Computed values

Mg2WRh3 (P4/mmm) by r2SCAN meta-GGA -> volume 14.7 Å3/atom
Zr2Ni3PdIn2 (P-4m2) by r2SCAN meta-GGA -> shear modulus 50.1 GPa, elastic modulus (E) 135 GPa, Poisson's ratio ν 0.35, crystallographic density D_x 8.98 g/cm^3, bulk modulus (K) 153 GPa, universal anisotropy factor A_U 0.55